Task: estimate the rev-vdW-DF2 result for acetone adsorbed on bare TiN(100) (coverage 0.86 per nm², intact).
Answer: d_min(O_ads-Ti_surf) 1.83 Å